Task: estimate the rVV10 result for C₂₁H₁₂OSe₂ (space group P2/c).
Answer: formation energy per atom -0.03 eV per atom

Q: What does r2SCAN+rVV10 give for TiNbCo₂Cu (space group Ama2) (remark: doubtful: it includes the strain energy of another functional's geometry)?
A: The formation energy per atom is -0.05 eV per atom.

Q: What does SevenNet-l3i5 (machine-learned potential) give for Ag₂SnBi (space group P3m1)?
A: The formation energy per atom is 0.07 eV per atom.

Task: estimate the HSE06+D3(BJ) result for C₁₈H₈N₄O₂ (space group C2/m) (remark: doubtful: it includes the strain energy of another functional's geometry).
Answer: formation energy per atom -0.02 eV per atom

Task: estimate the DFT (r2SCAN) result for La4AsSe7 (space group P-4m2).
Answer: formation energy per atom -1.92 eV per atom

Task: estimate the DFT (r2SCAN) result for TiNi2Al5 (space group P2/m).
Answer: formation energy per atom -0.26 eV per atom

Q: What does DFT (PBEsol) give for RuCo₄NiTi₂ (space group R3̄m)?
A: The formation energy per atom is -0.14 eV per atom.

Task: estimate the DFT (r2SCAN) result for Sr₄Cd₅La (space group P4/mmm).
Answer: formation energy per atom -0.35 eV per atom

Task: estimate the r2SCAN-L result for Hf₂ZrSe₄Te₂ (space group C2/m) (remark: doubtful: it includes the strain energy of another functional's geometry).
Answer: formation energy per atom -1.31 eV per atom

Q: What does DFT (PBEsol) give for Cd5Zn2Se7 (space group R3m)?
A: The formation energy per atom is -0.57 eV per atom.

Q: What does DFT (r2SCAN) give for IrPt2Cu3 (space group Pmmm)?
A: The formation energy per atom is -0.03 eV per atom.

Q: What does DFT (r2SCAN) give for Co₂Al₅ (space group R3̄m) (FM) (remark: doubtful: it includes the strain energy of another functional's geometry)?
A: The formation energy per atom is -0.12 eV per atom.
Experiment gives Co2Al5 (P63/mmc) a formation enthalpy of -70 kcal/mol (298 K).

Task: estimate the N12 result for ScInSi₂ (space group P3̄m1).
Answer: formation energy per atom -0.28 eV per atom

Task: estimate the hybrid DFT (HSE06) result for Ir₂PtPd (space group P4/mmm).
Answer: formation energy per atom 0.18 eV per atom

Q: What does DFT (PBEsol) give for La2Ni3MnSi4 (space group P-4m2)?
A: The formation energy per atom is -0.76 eV per atom.

Q: What does SevenNet-l3i5 (machine-learned potential) give for Li₄RuO₄ (space group I4/m)?
A: The formation energy per atom is -1.54 eV per atom.

Task: estimate the hybrid DFT (HSE06) result for LaYO3 (space group P2/c) (remark: doubtful: it includes the strain energy of another functional's geometry).
Answer: formation energy per atom -3.58 eV per atom

Q: What does MACE-MPA-0 (machine-learned potential) give for MoSnPtTe₆ (space group Cm)?
A: The formation energy per atom is -0.21 eV per atom.

Task: estimate the SCAN result for CsGaBr₆ (space group P1) (remark: doubtful: it includes the strain energy of another functional's geometry).
Answer: formation energy per atom -1.18 eV per atom

Q: What does DFT (r2SCAN) give for ZrAgGa (space group P6̄2m)?
A: The formation energy per atom is -0.25 eV per atom.

Q: What does DFT (r2SCAN) give for HfV3Pb2C2 (space group P3m1)?
A: The formation energy per atom is -0.37 eV per atom.

Q: What does DFT (PBEsol) give for TiFe₂Cd (space group P4/mmm) (remark: doubtful)?
A: The formation energy per atom is 0.01 eV per atom.

Q: What does DFT (r2SCAN) give for LaPdZn₂Si (space group Imm2)?
A: The formation energy per atom is -0.66 eV per atom.

Q: What does MACE-MPA-0 (machine-learned potential) give for Ni₂Cu (space group Immm)?
A: The formation energy per atom is 0.04 eV per atom.

Q: What does rev-vdW-DF2 give for TaMo2S3Se3 (space group Cm) (remark: doubtful: it includes the strain energy of another functional's geometry)?
A: The formation energy per atom is -0.92 eV per atom.

Q: What does DFT (PBEsol) give for Cu2ZnTiS2Se2 (space group Fmm2)?
A: The formation energy per atom is -0.66 eV per atom.

Task: estimate the DFT (r2SCAN) result for AuLi₄ (space group I4/m).
Answer: formation energy per atom -0.32 eV per atom

Q: What does DFT (r2SCAN) give for ZnMoO3 (space group R3c)?
A: The formation energy per atom is -1.75 eV per atom.

Task: estimate the DFT (PBEsol) result for Cu₃Pb (space group R3̄m).
Answer: formation energy per atom 0.13 eV per atom

Q: What does r2SCAN+rVV10 give for Mo₅Co (space group C2/m) (remark: doubtful: it includes the strain energy of another functional's geometry)?
A: The formation energy per atom is 0.34 eV per atom.

Task: estimate the r2SCAN+rVV10 result for MnZr₃O (space group Cmcm).
Answer: formation energy per atom -1.21 eV per atom

Q: What does DFT (LDA) give for WPt₇ (space group Fm3̄m) (remark: doubtful: it includes the strain energy of another functional's geometry)?
A: The formation energy per atom is -0.06 eV per atom.